## In2GaAlP4 (R3m), -0.8% biaxial strain in the (0001) plane
LAK results
effective mass of electrons: 0.18 m_e

## monoclinic C5FeO5 (C2/c, no. 15), P = 0.5 GPa
rVV10 results
effective mass of electrons: 4.51 m_e

## triclinic C16H4Cl4N4 (P-1, no. 2), (010) plane strained biaxially by +0.5%
r2SCAN+D3(BJ)-ATM results
remark: doubtful
effective mass of electrons: 5.32 m_e

## ordered GeS1.5Se0.5, 2D sheet, with the lattice vectors of Sn2S3Se
r2SCAN-L results
remark: doubtful
effective mass of electrons: 0.39 m_e

## cubic CH4 (I-43m, no. 217), P = 1 GPa
HSE06+D3 results
effective mass of electrons: 0.63 m_e

## triclinic C8H21NO4Te (P-1, no. 2)
rVV10 results
remark: doubtful
effective mass of electrons: 2.35 m_e

## monoclinic BaGe3Te4 (Pm, no. 6), (100) plane strained biaxially by +1.5%
DFT-LDA results
effective mass of electrons: 0.33 m_e

## rhombohedral NaBe2Zn2P3 (R3m, no. 160), R3m site ordering, fraction of unlike pairs = 67%
HLE16 results
effective mass of electrons: 0.45 m_e

## rhombohedral PbCd4S5 (R3m, no. 160)
TPSS results
effective mass of electrons: 0.25 m_e

## HfSSe (P63mc)
DFT-LDA results
effective mass of electrons: 0.45 m_e

## Ca3SeTe2 (P-3m1)
DFT (PBEsol) results
effective mass of electrons: 0.35 m_e

## orthorhombic ordered Ga0.6Al0.4P0.8Sb0.2 (Imm2, no. 44), (001) plane strained biaxially by +1.5%
r2SCAN meta-GGA results
effective mass of electrons: 0.22 m_e

## rhombohedral MgCN2 (R-3m, no. 166), (11-20) plane strained biaxially by -1%
HSE06 hybrid DFT results
remark: doubtful
effective mass of electrons: 0.87 m_e

## rhombohedral ordered Cd0.375Hg0.125Zn0.5Se (R3m, no. 160), P = 3 GPa
r2SCAN meta-GGA results
effective mass of electrons: 0.09 m_e

## monoclinic C4H10F4SiS2 (P21/c, no. 14), with the lattice vectors of C4H10F4GeS2
r2SCAN+D3(BJ) results
effective mass of electrons: 1.34 m_e

## rhombohedral LaCsSeTe (R3m, no. 160)
BLYP results
effective mass of electrons: 0.76 m_e

## cubic Cs2PbF6 (Fm-3m, no. 225)
TM results
effective mass of electrons: 1.02 m_e

## arsenopyrite-type IrN2, (100) plane strained biaxially by -0.75%
r2SCAN meta-GGA results
effective mass of electrons: 1.57 m_e

## triclinic ordered RbKAgAs0.5P0.5 (P1, no. 1), P1 site ordering, fraction of unlike pairs = 67%
DFT (PBEsol) results
effective mass of electrons: 0.35 m_e

## KCoO2 (P63/mmc)
LDA (VWN) results
effective mass of electrons: 1.43 m_e